With HSE06, we obtain for hexagonal YZrCu2Ge2 (space group P-6m2) a formation energy per atom of -0.7 eV per atom.
With HSE06, we obtain for orthorhombic ordered Hg0.5Cd0.5Se (space group Pmc21) a formation energy per atom of -0.5 eV per atom.
Calculations on hexagonal CsY2TlS4 (space group P-6m2) with PBEsol yield a formation energy per atom of -1.7 eV per atom.
With r²SCAN, we obtain for Ca3MgAsSe2Cl (space group Immm) a formation energy per atom of -1.9 eV per atom.
With rVV10, we obtain for rhombohedral GeCl3 (space group R-3) a formation energy per atom of -1.0 eV per atom.
Calculations on tetragonal Sc3YAlN5 (space group I4mm) with HSE06 yield a formation energy per atom of -1.8 eV per atom.
Calculations on orthorhombic NbTi2C2N (space group Amm2) with RPA@r2SCAN (remark: doubtful: it includes the strain energy of another functional's geometry) yield a formation energy per atom of -0.5 eV per atom.
With PET-OMat-S (machine-learned potential), we obtain for tetragonal ordered Sc0.5In0.5N (space group P4mm) a formation energy per atom of -0.8 eV per atom.